According to DFT-r2SCAN, Ge on Si's site next to interstitial H in beta-Si3N4 (P63/m) (charge +1, C1 symmetry) has a H–N bond length at the defect of 1.073 Å, a H···A distance (A = nearest acceptor faced by the defect H, here N) of 1.628 Å and a total spin magnetic moment of 0 μB. At the RPBE at r²SCAN's lattice level, In on Ga's site next to interstitial H in wurtzite GaN (P63mc) (charge +1, Cs symmetry) shows a H–N bond length at the defect of 1.036 Å and a H···A distance (A = nearest acceptor faced by the defect H, here N) of 2.219 Å. At the DFT-r2SCAN level, a pair made of the H interstitial and a B monovacancy in hexagonal BN (Cs-symmetric defect with net charge 0, using measured cell parameters) shows a H–N bond length at the defect of 1.019 Å, a H···A distance (A = nearest acceptor faced by the defect H, here N) of 1.944 Å and a total spin magnetic moment of 2 μB. According to DFT-r2SCAN, a vacancy of Al next to interstitial H in wurtzite AlN (P63mc) (charge -2, Cs symmetry) has a H–N bond length at the defect of 1.035 Å, a H···A distance (A = nearest acceptor faced by the defect H, here N) of 2.533 Å and a total spin magnetic moment of 0 μB.